Q: What does LAK on r²SCAN geometries give for an In atom (neighbours O at 2.05, 2.09, 2.13, 2.18 and 2.39 Å; nearest metal Ga at 3.14 Å; 2.39 Å from the defect) at an O vacancy (charge +1; the missing O was bonded to 2 In, 1 Ga and 1 Zn; nearest metals In at 1.9 Å, Zn at 2.2 Å, In at 2.4 Å, Ga at 2.6 Å and Ga at 3.7 Å) in amorphous oxide with a metal composition of In:Ga:Zn = 2:3:1 (remark: a learned potential made the glass; it may ionize in a larger cell; this form is never the stable one in HSE06)?
A: The site-projected s spin magnetisation (PAW sphere) is 0.002 electrons, the α minus β p-electron population in the atom's PAW sphere is -0.001 electrons and the d component of the site-projected spin magnetisation (PAW sphere) is 0.000 electrons.

Q: What does rev-vdW-DF2 give for Pt in place of one Si atom 5.1 Å below the Si-terminated PtSi(011) surface (axes b < a < c) (remark: this method missed its lab check on pure metals)?
A: The substitution energy of Pt for Si relative to bulk Pt and bulk Si is 1.16 eV.

Q: What does r²SCAN+rVV10 give for SF6/hydroxylated anatase TiO2(001), terminal OH density 4.7 nm⁻² (molecularly adsorbed at 0.78 per nm²) (remark: the real surface's reconstruction is left out)?
A: The minimum nonbonded F(ads)···Ti(surf) distance is 3.21 Å and the largest change in S-F bond length on adsorption is 0.011 Å.

Q: What does transition-state theory on rev-vdW-DF2//r²SCAN+rVV10 give for the reaction O-[C3H9Si]* + Ru(EtCp)2 → O-Ru(EtCp)* + [C3H9Si]EtCp (Ru(EtCp)2 = bis(ethylcyclopentadienyl)ruthenium) at a full inhibitor layer of (dimethylamino)trimethylsilane (bound by SiMe3(NMe2) + H* → SiC3H9* + C2H7N; 2.5 per nm²), less one molecule per cell, on disordered RuO2 layer on Ru(0001), with 3.8 OH per nm² (a model of ruthenium's native oxide) (1.57 nm² cell, gas at 10 Pa) (remark: not checked against measurements; a structure isn't fully relaxed; from a constrained structure, not a true saddle; its electronic state is in doubt; one patch of a glass that a learned potential made; other bonds change too; with estimated vibrations)?
A: The log10 of the first-order rate constant for reaction of the adsorbed species, in s⁻¹, at 250 °C is -22.0.

Task: estimate the r2SCAN meta-GGA result for a carbon substitutional paired with an interstitial nitrogen atom in diamond cubic elemental silicon (charge -1, Cs symmetry, local vibrational mode: the highest of 5, an asymmetric Si-N-Si stretch).
Answer: kinetic energy distribution (KED) fraction for the N atom in the defect 0.81, mode KE fraction on one Si (1.63 Å from defect N) 0.10, mode KE fraction on one Si (1.65 Å from defect N) 0.09 and angle between ⟨111⟩ and the displacement of the defect N atom 6 °

Q: What does B2GP-PLYP-D3(BJ)//ωB97X-D3(BJ) give for the gas-phase dissociation CH3F → CH3 + F (remark: not checked against measurements)?
A: The D_0 is 4.62 eV.

Q: What does PBE0-D3(BJ)//ωB97X-D3(BJ) give for dissociative electron capture by gaseous Si3H8 to give SiH(SiH3)2⁻ and atomic hydrogen (remark: not checked against measurements)?
A: The thermochemical onset at 0 K is 1.39 eV.

Task: estimate the r²SCAN+rVV10 result for the reaction Hf-O + H2O → Hf-OH + H-O of one molecule with one Hf-O bond in amorphous phase of HfO2 (for one 2.2 Å Hf–O linkage taken as typical, its attacked Hf having 6 bonds to O and its outgoing O bridging 4 Hf at 99°, 102° and 105° to the linkage) (remark: not checked against measurements; a learned potential made the glass; other bonds change too; the search is unsure in glasses with a metal).
Answer: pre-reaction complex (PRC) formation energy from the free gas molecule and the empty glass host -1.33 eV